Calculated properties

When DyFe2Si2 [I4/mmm] is calculated with r²SCAN, the volume is 15.5 Å³/atom.

When Mn7(PO4)6 [P-1] is calculated with HSE06, the computed band gap is 2.01 eV.